Simulation summary

Lu+Ta co-substituted Hf$_{0.5}$Zr$_{0.5}$O$_2$ with the tetragonal P42/nmc structure (cation-site fractions: 3.12% Lu, 3.12% Ta), stress-free, one quasi-random Hf15Zr15LuTaO64 cell
functional: GGA-PBEsol
remark: not checked against measurements
ε$_∞$ (mean): 5.38

tetragonal strontium titanate (space group I4/mcm), point defect V$_{\mathrm{O}}$, charge +2, on the O site with 2 Ti at 1.96 Å and 4 Sr at 2.76 Å, atom: O with 2 Ti at 1.78 to 2.08 Å and 4 Sr at 2.78 to 2.83 Å, 3.9 Å from the defect
functional: HSE06 ΔSCF on r²SCAN geometries
remark: such values missed their lab check
O 1s binding energy shift with respect to the corresponding site in the pristine bulk: 0.84 eV
O 1s XPS chemical shift vs. the mean of all oxygen sites in the defect-free crystal: 0.85 eV